Calculated properties

BaCaMg2Si2 (#164), 300 K by DFT (r2SCAN) → cutoff frequency for 50% of the phonon heat transport in 100 nm grains 74 cm⁻¹, cutoff frequency for 90% of the phonon heat transport in 100 nm grains 242 cm⁻¹
CoAs2 (P21/c) by DFT (r2SCAN) (remark: By 300 K the gap moves by over half of itself, which is too much for a theory of second order) → (∂Eg/∂T)_V at 300 K -0.26 meV/K, electron-phonon zero-point renormalization of the band gap (fixed lattice) -50 meV, vibrational correction to the static bandgap at 300 K without lattice expansion -99 meV